DFT results

AgInSe2 (P3m1) was studied in DFT-LDA (remark: doubtful: it includes the strain energy of another functional's geometry), where its ΔH_f equals -0.3 eV per atom. In experiments on AgInSe2 (I-42d), the formation enthalpy is -241.8 kJ/mol.
Within rev-vdW-DF2, Pd3Se4 (C2/m) (remark: doubtful: it includes the strain energy of another functional's geometry) is found to have a ΔH_f of -0.3 eV per atom.
Ni4In2SnBi5 (P-42m) was studied in r2SCAN+rVV10, where its ΔH_f equals 0.0 eV per atom.
Hg7Se2Te5 (Cm) was studied in vdW-DF3-opt2, where its ΔH_f equals -0.1 eV per atom.
Within PET-OMAD-S (machine-learned potential), K3ZnH5 (I4/mcm) is found to have a ΔH_f of -0.3 eV per atom.
ScRhAu2 (I-4m2) was studied in SG4 (remark: doubtful: it includes the strain energy of another functional's geometry), where its ΔH_f equals -0.6 eV per atom.
HfZrTi4N6 (Cm) was studied in DFT (PBEsol), where its ΔH_f equals -1.9 eV per atom.
Within PET-OMat-S (machine-learned potential), Rb2MoCl4Br2 (I4/mmm) is found to have a ΔH_f of -1.5 eV per atom.